HfH$_2$ (101)/Ba$_2$ZrO$_4$ (001) interface; r2SCAN+rVV10 (remark: this method failed a lab check: work of separation); work of separation per unit area: 0.94 J/m2
BeO (10$\bar{1}$0)/rhombohedral Ga$_2$O$_3$ (10$\bar{1}$1) interface; r2SCAN+rVV10; work of separation per unit area: 2.54 J/m2; shortest interfacial contact distance: 1.59 Å; interface dipole potential step ΔV: -0.25 eV
Cu$_2$CdSiS$_4$ (010)/PrSF (001) interface; r2SCAN+rVV10; work of separation per unit area: 0.42 J/m2; shortest interfacial contact distance: 2.23 Å; interface dipole potential step ΔV: 0.09 eV
Li$_2$PdO$_2$ (001)/GeS (100) interface; r2SCAN+rVV10; work of separation per unit area: 0.49 J/m2; shortest interfacial contact distance: 2.26 Å; interface dipole potential step ΔV: -1.10 eV
PtSb (10$\bar{1}$0)/Ti$_2$O (01$\bar{1}$1) interface; r2SCAN+rVV10; work of separation per unit area: 2.46 J/m2; shortest interfacial contact distance: 2.43 Å; contact potential difference (CPD): 1.05 eV
HfSi (210)/WSi$_2$ (001) interface; r2SCAN+rVV10; work of separation per unit area: 2.73 J/m2; shortest interfacial contact distance: 2.27 Å; contact potential difference (CPD): -0.45 eV
MgPd (110)/ScGe (111) interface; r2SCAN+rVV10; work of separation per unit area: 2.09 J/m2; shortest interfacial contact distance: 2.67 Å; contact potential difference (CPD): -0.11 eV
Pnma SrZnO2(001) on P212121 BaGeO3(001); r2SCAN+rVV10; work of separation per unit area: 1.29 J/m2; shortest interfacial contact distance: 2.47 Å; interface dipole potential step ΔV: 0.94 eV
Os (0001)/B-terminated aluminium diboride-type VB$_2$ (0001); r2SCAN+rVV10; interface separation energy: 4.56 J/m2; min(W$_{sep}$, 2γ_metal): 4.56 J/m2; Young contact angle θ$_Y$: 75 °; equilibrium interface separation d$_{eq}$: 1.96 Å
I-42d AgInS2(101) on P63/mmc InGaO3(0001); r2SCAN+rVV10; work of separation per unit area: 0.96 J/m2; shortest interfacial contact distance: 2.02 Å; interface dipole potential step ΔV: 0.80 eV
LaSF (001)/SrO$_2$ (001) interface; r2SCAN+rVV10; work of separation per unit area: 0.36 J/m2; shortest interfacial contact distance: 2.91 Å; interface dipole potential step ΔV: 0.38 eV
Pt (100)/SrZnF$_4$ (001) interface; r2SCAN+rVV10 (remark: this method failed a lab check: work of separation); work of separation per unit area: 0.57 J/m2